Computed values

We ran DFT (LDA) on an antiparallel bilayer of boron phosphide on WS2 midway between AbA Ba and AbA Cb stacking (sites lettered from the bottom, anions in capitals, strained to a common lattice) (remark: not checked against measurements) and found that its energy relative to AbA Ba stacking is -5.26 meV per unit cell, its vdW gap d_vdW (atomic plane to atomic plane) is 3.362 angstrom and its electrostatic potential offset between vacuum plateaus (top minus bottom) is 160.1 mV.